First-principles data

HSE06 run on wurtzite ZnO in P63mc, iridium substituting for zinc, charge +1, spin 1, about Cs symmetry, nucleus: Zn with 4 O at 1.96 to 1.97 Å, 3.43 Å from the atom with the most spin, mean of 2 alike (remark: the isotropic part lacks core polarization) finished: smallest-magnitude principal value of the ⁶⁷Zn hyperfine tensor = 1.57 MHz, intermediate-magnitude principal value of the ⁶⁷Zn hyperfine tensor = 2.28 MHz, principal component of A(⁶⁷Zn) with the largest absolute value = 3.09 MHz
B3LYP-D4/C-PCM run on first transition state in the aqueous cleavage of the Si-O bond of SiF-O at a corner of the prism Si6O9, on the edge between its two triangles, whose other corners bear H (a cluster model of SiO2) by H3PO4, 3 further explicit waters, etchant at 1 mol/L, associative path; at this point: Si-O forms finished: Si–O(leaving group) distance = 1.633 Å, magnitude of the imaginary vibrational frequency = 107 cm⁻¹, incipient Si–O bond length = 2.291 Å, ∠(forming bond, bond to LG) = 82 degrees